* AsGaInN(11-20) slab (P3m1), 7.4-Å-thick slab: PET-MAD-S 1.6 (machine-learned potential) surface energy -0.14 J/m2
* V (Im-3m), (110) surface, 16.7 Å film: EAM (force field) surface energy 2.12 J/m2; vs observed: V (bcc, Im-3m): mean surface energy = 2.5 J/m²
* eta-AuSn4 (Ccce), (001) surface, 9.8 Å film: PBE surface energy 0.42 J/m2
* Ta₂NbN₃ (tantalum niobium nitride) (P-62c), (10-10) facet, 9.1-Å-thick slab: r²SCAN (remark: doubtful: it includes the strain energy of another functional's geometry) surface energy 3.27 J/m2
* alpha-cristobalite SiO2 (P41212), (001) surface, 8.8 Å film: PBE+D3 (remark: doubtful: it includes the strain energy of another functional's geometry) surface energy 2.04 J/m2; vs observed: SiO2 (amorphous): mean surface energy = 0.26 J/m² (siloxane (Si-O-Si) surface)
* MgZn₄S₅ (magnesium zinc sulfide) (R3m), (11-20) facet, 7.8-Å-thick slab: PBE surface energy 0.41 J/m2
* Ni₃In₂Sb₂ (nickel indium antimonide) (C2/m), (001) facet, 15.4-Å-thick slab: PBE surface energy 0.83 J/m2
* BaPbH6 (R-3m), (11-20) surface, 10.9 Å film: PET-OMat-S (machine-learned potential) surface energy 0.16 J/m2
* Ni-Cu compound NiCu₅ (C2/m), (110) facet, 9.8-Å-thick slab: r²SCAN (remark: doubtful: it includes the strain energy of another functional's geometry) surface energy 1.92 J/m2
* TiW5 (Cmmm), (010) surface, 20.2 Å film: PBE surface energy 3.17 J/m2
* trirutile-type MgO₆Ta₂(100) slab, 9.5-Å-thick slab: PBE surface energy 1.01 J/m2
* γ-CuTi-type AgTi(100) slab, 8.6-Å-thick slab: PET-OMAD-S (machine-learned potential) surface energy 1.82 J/m2